Relaxed structures from a DFT study of Zr(NMe2)4 adsorbed on bare monoclinic HfO2(001)

They can include metastable forms and reference structures, such as a clean host or a free molecule. Learned potentials proposed many of the starting structures, and made any amorphous part.

A slab (C8H24Hf32N4O64Zr), relaxed in r2SCAN+rVV10 with the first 24 atoms held:
133
Lattice="10.179 0 0 0 10.3684 0 0 0 34" pbc="T T F"
O 4.043 3.686 5
O 9.132 3.686 5
O 4.043 8.87 5
O 9.132 8.87 5
O 1.29 1.035 5.263
O 6.38 1.035 5.263
O 1.29 6.219 5.263
O 6.38 6.219 5.263
Hf 2.806 4.949 5.895
Hf 7.896 4.949 5.895
Hf 2.806 10.133 5.895
Hf 7.896 10.133 5.895
Hf 0.106 2.399 6.099
Hf 5.196 2.399 6.099
Hf 0.106 7.583 6.099
Hf 5.196 7.583 6.099
O 1.55 3.67 6.667
O 6.64 3.67 6.667
O 1.55 8.854 6.667
O 6.64 8.854 6.667
O 3.633 1.3 6.998
O 8.723 1.3 6.998
O 3.633 6.484 6.998
O 8.723 6.484 6.998
O 3.934 3.966 7.578
O 9.018 3.969 7.565
O 3.918 9.154 7.602
O 9.011 9.152 7.605
O 0.878 1.587 7.992
O 5.964 1.59 7.974
O 0.866 6.787 7.999
O 5.967 6.782 7.99
Hf 2.482 2.8 8.458
Hf 7.571 2.791 8.456
Hf 2.458 8.001 8.476
Hf 7.554 7.996 8.486
Hf 4.749 0.239 8.819
Hf 9.842 0.231 8.833
Hf 4.759 5.412 8.818
Hf 9.808 5.42 8.803
O 1.216 4.18 9.25
O 6.336 4.178 9.277
O 1.2 9.315 9.344
O 6.298 9.325 9.319
O 3.218 1.312 9.71
O 8.281 1.274 9.679
O 3.176 6.489 9.722
O 8.247 6.471 9.749
O 8.723 3.856 10.121
O 3.615 3.863 10.154
O 3.539 9.001 10.231
O 8.646 8.979 10.232
O 5.606 1.024 10.613
O 0.486 0.998 10.676
O 0.4 6.176 10.7
O 5.517 6.179 10.684
Hf 2.056 4.999 11.011
Hf 7.184 4.969 11.077
Hf 7.137 10.132 11.097
Hf 2.006 10.069 11.158
Hf 4.411 2.419 11.431
Hf 9.562 2.515 11.461
Hf 4.251 7.513 11.523
Hf 9.335 7.508 11.585
O 1.075 3.563 11.947
O 6.062 3.555 11.907
O 5.71 8.918 12
O 0.646 8.833 12.06
O 8.049 1.298 12.245
O 2.922 1.216 12.298
O 2.76 6.336 12.359
O 7.726 6.468 12.419
O 8.521 3.922 12.755
O 3.544 3.741 12.89
O 3.007 9.031 12.939
O 8.113 9.118 12.872
O 5.317 1.557 13.288
O 0.182 1.727 13.343
O 5.092 6.707 13.376
O 10.069 6.751 13.509
Hf 6.993 2.674 13.646
Hf 1.966 2.613 13.72
Hf 6.503 8.079 13.815
Hf 4.078 0.143 13.926
Hf 9.106 0.269 13.877
Hf 1.309 8.08 14.005
Hf 3.737 5.398 14.092
Hf 8.473 5.511 14.308
O 6.889 4.308 14.729
O 0.388 9.656 14.695
O 1.894 4.296 14.805
O 5.393 9.338 14.824
O 2.87 1.293 14.936
O 7.859 1.332 14.893
O 2.659 6.862 14.914
H 9.878 3.069 15.123
O 7.603 7.063 15.084
C 9.671 3.434 16.128
N 9.615 4.913 16.165
N 4.018 5.083 16.221
H 3.729 2.985 16.346
H 8.714 3.002 16.424
Zr 1.649 5.661 16.388
H 4.688 7.085 16.437
H 5.412 3.518 16.52
N 0.962 7.759 16.482
H 9.029 7.91 16.519
H 1.972 9.635 16.537
H 0.258 3.021 16.799
C 4.371 3.766 16.758
H 5.897 5.864 16.812
H 3.036 8.233 16.772
C 4.832 6.103 16.893
H 9.889 9.382 16.948
C 9.901 8.292 17.046
C 2.045 8.632 16.984
H 7.816 4.779 17.289
C 8.813 5.226 17.378
H 8.692 6.294 17.512
H 4.271 3.755 17.85
H 4.571 6.174 17.959
H 1.972 3.147 18.052
H 9.811 8.062 18.118
H 1.966 8.774 18.07
H 9.293 4.811 18.269
N 1.711 5.217 18.403
C 1.816 3.851 18.875
H 1.489 7.158 19.175
H 0.906 3.54 19.412
C 1.599 6.13 19.518
H 2.661 3.724 19.568
H 0.723 5.893 20.142
H 2.483 6.083 20.172

A slab (C8H24Hf32N4O64Zr), relaxed in r2SCAN+rVV10 with the first 24 atoms held:
133
Lattice="10.179 0 0 0 10.3684 0 0 0 34" pbc="T T F"
O 4.043 3.686 5
O 9.132 3.686 5
O 4.043 8.87 5
O 9.132 8.87 5
O 1.29 1.035 5.263
O 6.38 1.035 5.263
O 1.29 6.219 5.263
O 6.38 6.219 5.263
Hf 2.806 4.949 5.895
Hf 7.896 4.949 5.895
Hf 2.806 10.133 5.895
Hf 7.896 10.133 5.895
Hf 0.106 2.399 6.099
Hf 5.196 2.399 6.099
Hf 0.106 7.583 6.099
Hf 5.196 7.583 6.099
O 1.55 3.67 6.667
O 6.64 3.67 6.667
O 1.55 8.854 6.667
O 6.64 8.854 6.667
O 3.633 1.3 6.998
O 8.723 1.3 6.998
O 3.633 6.484 6.998
O 8.723 6.484 6.998
O 3.93 3.961 7.6
O 9.02 3.969 7.571
O 9.014 9.141 7.588
O 3.926 9.162 7.593
O 0.874 1.6 7.976
O 5.96 1.601 7.991
O 0.868 6.793 7.996
O 5.96 6.781 8.001
Hf 2.471 2.799 8.473
Hf 7.565 2.806 8.461
Hf 2.469 7.995 8.465
Hf 7.549 8.004 8.477
Hf 9.853 0.22 8.806
Hf 4.729 0.254 8.825
Hf 4.756 5.404 8.834
Hf 9.83 5.417 8.809
O 6.313 4.146 9.319
O 1.269 4.22 9.252
O 1.232 9.331 9.303
O 6.305 9.375 9.294
O 3.172 1.288 9.702
O 8.302 1.302 9.706
O 3.184 6.49 9.739
O 8.263 6.484 9.73
O 8.71 3.855 10.129
O 3.634 3.861 10.23
O 3.577 9.025 10.2
O 8.64 9.005 10.199
O 0.5 0.986 10.594
O 5.569 1.057 10.686
O 0.407 6.148 10.697
O 5.519 6.165 10.684
Hf 2.055 4.971 11.08
Hf 7.18 4.968 11.109
Hf 7.125 10.122 11.096
Hf 2.061 10.152 11.11
Hf 9.492 2.404 11.394
Hf 4.27 7.539 11.473
Hf 9.323 7.505 11.52
Hf 4.45 2.489 11.553
O 1.028 3.446 11.812
O 5.819 8.809 11.932
O 0.675 8.867 11.958
O 6.042 3.648 12.091
O 8.001 1.238 12.298
O 2.974 1.272 12.319
O 7.771 6.44 12.363
O 2.694 6.485 12.361
O 8.565 3.811 12.765
O 3.07 9.119 12.885
O 8.174 9.059 12.876
O 3.3 3.939 13.005
O 0.237 1.47 13.193
O 5.067 6.726 13.346
O 10.112 6.757 13.38
O 5.303 1.673 13.452
Hf 7.1 2.617 13.749
Hf 1.739 2.699 13.722
Hf 1.424 8.045 13.771
Hf 6.599 7.978 13.789
Hf 9.197 0.124 13.934
Hf 4.032 0.239 13.986
Hf 3.662 5.641 14.161
Hf 9.065 5.224 14.279
O 0.67 4.164 14.47
O 5.446 9.329 14.681
O 0.375 9.341 14.8
O 8.011 1.27 14.943
O 2.769 1.392 14.938
O 7.229 4.167 14.966
O 7.648 6.792 14.999
O 2.472 6.893 14.991
H 4.624 3.273 15.432
H 3.027 3.911 15.926
C 4.122 3.937 16.141
N 4.654 5.305 16.104
H 8.089 8.595 16.417
N 9.205 5.187 16.472
H 9.752 7.235 16.501
H 9.1 3.086 16.668
Zr 6.95 5.554 16.673
H 0.916 6.106 16.725
H 6.417 2.528 16.943
H 0.543 3.767 16.863
C 10.041 6.288 16.962
H 4.198 3.482 17.134
C 9.659 3.932 17.073
H 2.938 5.943 17.211
C 4.026 6.044 17.226
H 4.266 7.104 17.158
H 6.757 9.428 17.238
C 7.534 8.659 17.354
N 6.967 7.372 17.71
C 6.629 2.738 17.993
H 9.945 6.405 18.049
H 8.234 9.011 18.127
H 9.519 3.949 18.159
N 6.833 4.157 18.225
H 4.388 5.644 18.181
H 7.524 2.154 18.257
H 5.798 2.341 18.596
C 6.308 7.519 18.999
H 5.513 8.28 18.953
H 5.854 6.589 19.337
C 7.25 4.362 19.6
H 7.604 5.381 19.761
H 7.018 7.844 19.775
H 8.07 3.681 19.871
H 6.431 4.168 20.31

A slab (C8H24Hf32N4O64Zr), relaxed in r2SCAN+rVV10 with the first 24 atoms held:
133
Lattice="10.179 0 0 0 10.3684 0 0 0 34" pbc="T T F"
O 4.043 3.686 5
O 9.132 3.686 5
O 4.043 8.87 5
O 9.132 8.87 5
O 1.29 1.035 5.263
O 6.38 1.035 5.263
O 1.29 6.219 5.263
O 6.38 6.219 5.263
Hf 2.806 4.949 5.895
Hf 7.896 4.949 5.895
Hf 2.806 10.133 5.895
Hf 7.896 10.133 5.895
Hf 0.106 2.399 6.099
Hf 5.196 2.399 6.099
Hf 0.106 7.583 6.099
Hf 5.196 7.583 6.099
O 1.55 3.67 6.667
O 6.64 3.67 6.667
O 1.55 8.854 6.667
O 6.64 8.854 6.667
O 3.633 1.3 6.998
O 8.723 1.3 6.998
O 3.633 6.484 6.998
O 8.723 6.484 6.998
O 3.93 3.969 7.571
O 9.019 3.961 7.601
O 3.924 9.141 7.588
O 9.016 9.162 7.593
O 0.87 1.601 7.991
O 5.963 1.6 7.976
O 0.871 6.781 8.001
O 5.958 6.793 7.996
Hf 2.476 2.806 8.461
Hf 7.561 2.799 8.473
Hf 2.459 8.004 8.477
Hf 7.559 7.995 8.465
Hf 4.763 0.22 8.805
Hf 9.819 0.254 8.824
Hf 4.74 5.417 8.809
Hf 9.846 5.404 8.835
O 1.223 4.146 9.321
O 6.358 4.219 9.252
O 6.321 9.331 9.303
O 1.216 9.376 9.293
O 3.213 1.302 9.706
O 8.261 1.287 9.701
O 3.174 6.484 9.73
O 8.273 6.49 9.738
O 3.62 3.856 10.128
O 8.723 3.861 10.231
O 3.551 9.006 10.199
O 8.666 9.026 10.199
O 5.589 0.987 10.593
O 0.479 1.058 10.685
O 5.497 6.149 10.697
O 0.43 6.165 10.684
Hf 2.091 4.968 11.11
Hf 7.144 4.971 11.08
Hf 2.036 10.123 11.095
Hf 7.15 10.152 11.109
Hf 4.402 2.404 11.394
Hf 4.234 7.506 11.519
Hf 9.358 7.539 11.472
Hf 9.541 2.49 11.553
O 6.117 3.448 11.813
O 0.729 8.81 11.93
O 5.764 8.868 11.958
O 0.952 3.651 12.094
O 2.91 1.239 12.298
O 8.064 1.273 12.318
O 2.682 6.441 12.362
O 7.783 6.486 12.36
O 3.475 3.812 12.764
O 3.084 9.06 12.874
O 8.16 9.12 12.883
O 8.387 3.941 13.005
O 5.327 1.47 13.192
O 10.156 6.726 13.345
O 5.023 6.757 13.379
O 0.214 1.674 13.452
Hf 2.012 2.618 13.749
Hf 6.827 2.699 13.722
Hf 1.509 7.981 13.787
Hf 6.514 8.046 13.77
Hf 4.109 0.124 13.933
Hf 9.121 0.24 13.984
Hf 8.753 5.642 14.161
Hf 3.975 5.226 14.28
O 5.757 4.162 14.473
O 0.356 9.33 14.679
O 5.465 9.341 14.799
O 2.922 1.27 14.943
O 7.856 1.389 14.937
O 2.144 4.168 14.968
O 2.556 6.795 14.997
O 7.565 6.896 14.991
H 9.73 3.264 15.41
H 8.131 3.878 15.926
C 9.227 3.914 16.131
N 9.741 5.29 16.102
H 2.978 8.607 16.41
N 4.117 5.205 16.473
H 4.643 7.259 16.494
H 4.029 3.106 16.682
Zr 1.857 5.56 16.671
H 5.997 6.146 16.727
H 5.645 3.802 16.876
H 1.36 2.526 16.959
C 4.941 6.318 16.96
H 9.319 3.451 17.119
C 4.581 3.959 17.083
H 8.014 5.896 17.21
C 9.101 6.011 17.23
H 9.327 7.074 17.173
H 1.637 9.437 17.218
C 2.417 8.672 17.343
N 1.853 7.383 17.7
C 1.563 2.748 18.009
H 4.84 6.439 18.047
H 3.11 9.03 18.119
H 4.438 3.982 18.169
N 1.75 4.171 18.23
H 9.464 5.605 18.181
H 2.462 2.176 18.284
H 0.732 2.346 18.611
H 0.385 8.291 18.927
C 1.182 7.534 18.983
H 0.729 6.603 19.321
C 2.158 4.393 19.604
H 2.498 5.417 19.757
H 1.885 7.865 19.762
H 2.985 3.724 19.885
H 1.338 4.196 20.313

A slab (C8H24Hf32N4O64Zr), relaxed in r2SCAN+rVV10 with the first 24 atoms held:
133
Lattice="10.179 0 0 0 10.3684 0 0 0 34" pbc="T T F"
O 4.043 3.686 5
O 9.132 3.686 5
O 4.043 8.87 5
O 9.132 8.87 5
O 1.29 1.035 5.263
O 6.38 1.035 5.263
O 1.29 6.219 5.263
O 6.38 6.219 5.263
Hf 2.806 4.949 5.895
Hf 7.896 4.949 5.895
Hf 2.806 10.133 5.895
Hf 7.896 10.133 5.895
Hf 0.106 2.399 6.099
Hf 5.196 2.399 6.099
Hf 0.106 7.583 6.099
Hf 5.196 7.583 6.099
O 1.55 3.67 6.667
O 6.64 3.67 6.667
O 1.55 8.854 6.667
O 6.64 8.854 6.667
O 3.633 1.3 6.998
O 8.723 1.3 6.998
O 3.633 6.484 6.998
O 8.723 6.484 6.998
O 3.909 3.972 7.61
O 9.025 3.961 7.568
O 3.914 9.147 7.608
O 9.015 9.149 7.57
O 0.89 1.573 7.958
O 5.987 1.556 7.965
O 0.892 6.756 7.955
O 5.971 6.761 7.975
Hf 2.452 2.802 8.488
Hf 7.562 2.807 8.453
Hf 2.463 7.973 8.491
Hf 7.554 7.991 8.459
Hf 4.746 0.235 8.818
Hf 9.846 0.218 8.804
Hf 4.727 5.437 8.821
Hf 9.866 5.399 8.813
O 6.256 4.129 9.298
O 1.212 9.315 9.346
O 1.214 4.124 9.372
O 6.231 9.26 9.373
O 3.209 1.289 9.706
O 8.304 1.295 9.707
O 3.167 6.441 9.696
O 8.296 6.479 9.695
O 8.667 3.83 10.114
O 8.649 9.024 10.118
O 3.579 3.866 10.233
O 3.579 9.022 10.238
O 0.557 1.098 10.572
O 5.619 1.107 10.625
O 0.543 6.275 10.58
O 5.611 6.328 10.678
Hf 7.139 4.942 11.049
Hf 2.088 5.036 11.141
Hf 7.12 10.096 11.111
Hf 2.054 10.178 11.103
Hf 9.395 2.327 11.419
Hf 9.349 7.512 11.428
Hf 4.428 2.464 11.479
Hf 4.469 7.701 11.602
O 0.543 9.063 12.047
O 5.808 3.833 12.065
O 0.602 3.863 12.091
O 8.093 1.009 12.307
O 2.866 1.392 12.294
O 8.148 6.118 12.291
O 2.908 6.588 12.324
O 5.69 9.217 12.28
O 8.244 3.567 12.67
O 8.127 8.739 12.675
O 3.042 9.228 12.848
O 3.086 4.066 12.938
O 0.181 6.699 13.19
O 0.155 1.535 13.275
O 5.308 1.673 13.356
O 5.234 6.975 13.513
Hf 9.473 4.935 13.629
Hf 1.612 7.981 13.726
Hf 9.354 10.138 13.658
Hf 1.69 2.73 13.779
Hf 6.681 3.083 13.918
Hf 3.94 0.367 13.976
Hf 3.886 5.657 14.159
Hf 6.549 8.573 14.249
O 5.309 4.262 14.693
O 0.593 9.289 14.747
O 0.648 4.049 14.784
O 7.904 4.773 14.851
O 2.457 6.75 14.944
H 8.94 7.177 14.851
O 7.826 9.994 14.871
O 2.765 1.553 14.975
O 5.023 9.494 15.033
C 8.655 7.293 15.899
N 6.945 2.664 16.05
N 7.181 7.299 16.051
H 9.046 2.94 16.172
H 9.086 8.242 16.223
H 4.932 2.056 16.315
H 3.698 3.642 16.343
Zr 6.473 5.055 16.308
H 8.489 1.27 16.439
N 4.325 5.689 16.466
H 9.151 6.494 16.464
C 8.257 2.326 16.614
H 2.391 4.815 16.596
H 6.131 0.804 16.657
C 5.923 1.876 16.741
H 4.199 7.783 16.742
C 3.433 4.572 16.848
C 3.887 6.862 17.232
H 7.366 9.084 17.195
H 2.796 6.894 17.282
C 6.934 8.083 17.295
H 5.876 8.19 17.493
H 8.262 2.489 17.699
H 5.882 2.135 17.81
H 8.916 4.946 17.807
H 3.459 4.376 17.927
H 7.4 7.593 18.156
N 6.864 4.928 18.327
H 4.279 6.839 18.257
C 8.268 4.961 18.691
H 4.976 4.75 19.222
H 8.552 4.089 19.298
H 8.518 5.862 19.27
C 6.03 4.782 19.496
H 6.265 3.862 20.051
H 6.167 5.623 20.192

A slab (C8H24Hf32N4O64Zr), relaxed in r2SCAN+rVV10 with the first 24 atoms held:
133
Lattice="10.179 0 0 0 10.3684 0 0 0 34" pbc="T T F"
O 4.043 3.686 5
O 9.132 3.686 5
O 4.043 8.87 5
O 9.132 8.87 5
O 1.29 1.035 5.263
O 6.38 1.035 5.263
O 1.29 6.219 5.263
O 6.38 6.219 5.263
Hf 2.806 4.949 5.895
Hf 7.896 4.949 5.895
Hf 2.806 10.133 5.895
Hf 7.896 10.133 5.895
Hf 0.106 2.399 6.099
Hf 5.196 2.399 6.099
Hf 0.106 7.583 6.099
Hf 5.196 7.583 6.099
O 1.55 3.67 6.667
O 6.64 3.67 6.667
O 1.55 8.854 6.667
O 6.64 8.854 6.667
O 3.633 1.3 6.998
O 8.723 1.3 6.998
O 3.633 6.484 6.998
O 8.723 6.484 6.998
O 3.93 3.966 7.567
O 9.021 3.967 7.581
O 3.925 9.152 7.591
O 9.015 9.152 7.592
O 0.87 1.594 7.98
O 5.962 1.595 7.984
O 0.873 6.782 8
O 5.962 6.782 7.995
Hf 2.482 2.791 8.458
Hf 7.571 2.792 8.46
Hf 2.466 8 8.475
Hf 7.556 7.996 8.47
Hf 4.748 0.234 8.823
Hf 9.84 0.233 8.82
Hf 4.737 5.41 8.806
Hf 9.845 5.407 8.826
O 1.24 4.168 9.288
O 6.316 4.166 9.277
O 1.214 9.335 9.31
O 6.312 9.344 9.304
O 3.181 1.268 9.686
O 8.286 1.283 9.701
O 3.162 6.471 9.747
O 8.262 6.479 9.739
O 3.634 3.838 10.122
O 8.706 3.847 10.154
O 3.556 8.991 10.191
O 8.645 8.995 10.203
O 0.503 1.024 10.637
O 5.589 1.023 10.651
O 0.41 6.153 10.706
O 5.493 6.157 10.678
Hf 7.154 4.981 11.045
Hf 2.098 4.958 11.083
Hf 2.062 10.138 11.093
Hf 7.133 10.124 11.098
Hf 4.468 2.505 11.475
Hf 9.538 2.459 11.461
Hf 4.215 7.493 11.526
Hf 9.338 7.517 11.522
O 1.004 3.555 11.948
O 5.734 8.857 11.946
O 6.138 3.563 11.983
O 0.635 8.895 11.972
O 2.988 1.275 12.273
O 8.049 1.254 12.293
O 7.74 6.441 12.382
O 2.601 6.467 12.399
O 3.469 3.911 12.753
O 8.578 3.853 12.846
O 3.032 9.107 12.838
O 8.119 9.074 12.879
O 0.234 1.619 13.344
O 5.324 1.636 13.378
O 4.98 6.717 13.36
O 10.081 6.74 13.421
Hf 7.071 2.604 13.728
Hf 1.969 2.662 13.687
Hf 1.408 8.049 13.795
Hf 6.445 8.026 13.762
Hf 4.069 0.184 13.914
Hf 9.193 0.162 13.919
Hf 8.651 5.465 14.157
Hf 3.454 5.534 14.296
O 1.916 4.304 14.746
O 0.328 9.349 14.792
O 5.412 9.348 14.75
O 2.835 1.285 14.904
O 7.957 1.259 14.935
O 7.035 4.205 14.909
O 7.432 6.83 15.028
O 2.588 7.104 15.035
H 4.827 3.009 15.577
N 4.554 5.037 16.199
N 9.212 5.208 16.208
H 9.161 3.089 16.26
H 3.321 3.309 16.439
C 4.379 3.576 16.395
H 0.595 3.809 16.464
H 9.588 7.272 16.502
H 7.847 8.592 16.485
H 0.837 6.239 16.628
C 9.715 3.921 16.704
Zr 6.817 5.463 16.693
C 9.947 6.303 16.854
H 6.889 2.426 17.131
H 4.838 3.248 17.331
H 2.737 5.409 17.262
C 3.8 5.673 17.311
H 3.888 6.756 17.268
H 6.449 9.33 17.275
C 7.26 8.601 17.402
N 6.752 7.277 17.711
H 9.597 3.859 17.79
H 9.82 6.269 17.945
C 7.089 2.736 18.159
H 7.913 8.965 18.21
N 7.089 4.185 18.305
H 4.174 5.308 18.276
H 8.063 2.308 18.434
H 6.336 2.267 18.809
H 5.188 8.037 18.92
C 6.046 7.352 18.983
H 5.672 6.378 19.299
C 7.598 4.535 19.618
H 7.746 5.609 19.712
H 8.566 4.047 19.81
H 6.704 7.729 19.78
H 6.916 4.208 20.417

A slab (C8H24Hf32N4O64Zr), relaxed in r2SCAN+rVV10 with the first 24 atoms held:
133
Lattice="10.179 0 0 0 10.3684 0 0 0 34" pbc="T T F"
O 4.043 3.686 5
O 9.132 3.686 5
O 4.043 8.87 5
O 9.132 8.87 5
O 1.29 1.035 5.263
O 6.38 1.035 5.263
O 1.29 6.219 5.263
O 6.38 6.219 5.263
Hf 2.806 4.949 5.895
Hf 7.896 4.949 5.895
Hf 2.806 10.133 5.895
Hf 7.896 10.133 5.895
Hf 0.106 2.399 6.099
Hf 5.196 2.399 6.099
Hf 0.106 7.583 6.099
Hf 5.196 7.583 6.099
O 1.55 3.67 6.667
O 6.64 3.67 6.667
O 1.55 8.854 6.667
O 6.64 8.854 6.667
O 3.633 1.3 6.998
O 8.723 1.3 6.998
O 3.633 6.484 6.998
O 8.723 6.484 6.998
O 3.931 3.969 7.581
O 9.02 3.965 7.567
O 3.926 9.151 7.592
O 9.015 9.152 7.59
O 0.872 1.596 7.983
O 5.96 1.594 7.981
O 0.873 6.78 7.996
O 5.961 6.782 8.002
Hf 2.482 2.791 8.458
Hf 7.571 2.793 8.458
Hf 2.469 7.994 8.47
Hf 7.556 7.999 8.474
Hf 4.751 0.233 8.819
Hf 9.836 0.234 8.821
Hf 4.755 5.407 8.829
Hf 9.829 5.408 8.808
O 1.227 4.161 9.282
O 6.33 4.17 9.289
O 1.225 9.346 9.298
O 6.303 9.334 9.311
O 3.195 1.28 9.698
O 8.27 1.268 9.685
O 3.17 6.477 9.745
O 8.253 6.471 9.748
O 8.722 3.839 10.12
O 3.618 3.846 10.151
O 3.557 8.991 10.202
O 8.646 8.992 10.188
O 0.498 1.023 10.649
O 5.592 1.024 10.637
O 0.405 6.151 10.679
O 5.498 6.154 10.712
Hf 2.067 4.975 11.05
Hf 7.189 4.961 11.086
Hf 2.043 10.122 11.093
Hf 7.151 10.138 11.091
Hf 4.451 2.463 11.459
Hf 9.555 2.505 11.473
Hf 4.246 7.517 11.528
Hf 9.306 7.492 11.523
O 6.094 3.558 11.945
O 0.652 8.846 11.932
O 1.045 3.562 11.99
O 5.721 8.896 11.978
O 2.966 1.251 12.287
O 8.074 1.278 12.272
O 2.643 6.442 12.393
O 7.686 6.473 12.403
O 8.557 3.914 12.749
O 3.479 3.866 12.837
O 8.122 9.107 12.831
O 3.035 9.067 12.875
O 5.324 1.628 13.342
O 0.236 1.63 13.372
O 4.981 6.74 13.439
O 10.067 6.718 13.352
Hf 1.99 2.586 13.722
Hf 7.056 2.675 13.686
Hf 1.364 8.017 13.755
Hf 6.504 8.038 13.794
Hf 4.122 0.15 13.906
Hf 9.15 0.188 13.908
Hf 3.534 5.471 14.171
Hf 8.552 5.542 14.305
O 6.992 4.324 14.734
O 0.326 9.355 14.724
O 5.439 9.351 14.789
O 2.881 1.238 14.924
O 7.922 1.295 14.902
O 1.982 4.161 14.933
O 7.697 7.118 15.044
O 2.296 6.814 15.053
H 9.73 3.14 15.251
H 4.193 3.087 16.248
C 9.487 3.586 16.22
N 9.668 5.062 16.183
N 4.112 5.209 16.246
H 8.452 3.324 16.446
H 5.745 3.896 16.526
H 5.912 6.309 16.48
H 4.428 7.284 16.543
C 4.675 3.94 16.734
Zr 1.773 5.357 16.764
C 4.873 6.327 16.825
H 0.491 8.179 16.765
H 2.298 2.283 17.008
H 10.127 3.108 16.965
H 7.885 5.347 17.329
H 1.936 9.029 17.312
C 8.948 5.617 17.36
H 9.019 6.703 17.373
C 1.177 8.286 17.605
H 4.519 3.842 17.815
H 4.885 6.266 17.92
N 1.772 7.021 17.979
C 2.079 2.511 18.051
N 1.781 3.919 18.254
H 9.362 5.218 18.294
H 1.228 1.883 18.358
H 0.604 8.715 18.441
H 2.943 2.19 18.651
H 3.378 7.944 18.995
C 2.603 7.18 19.155
H 3.106 6.246 19.416
C 1.407 4.14 19.64
H 1.109 5.173 19.809
H 0.56 3.495 19.918
H 2.009 7.496 20.026
H 2.231 3.899 20.328
